Calculated properties

r2SCAN+rVV10 gives SiMe4 adsorbed on fluorinated monoclinic ZrO2(-111), with 18.0 F per nm² (coverage 0.75 per nm², intact) (remark: the surface is metastable, as it has a lower form) a shortest bond length between an H atom of the adsorbate and an Zr atom of the surface of 2.73 Å and a largest Δd(Si-C) on adsorption of 0.014 Å.